Simulation summary

Co2Pt4AuCu (P4mm) (-3% biaxial strain in the (110) plane) was studied in HSE06, where its density of states N(E) averaged over approximately E_F ± 0.2 eV equals 0.321 states/eV per atom, its spin polarization near the Fermi level equals -20.75 % and its largest local magnetic moment (spin contribution) equals 2.391 μB. Within PBEsol, Al5NbRh4 (P4/mmm) is found to have a density of states N(E) averaged over approximately E_F ± 0.2 eV of 0.319 states/eV per atom.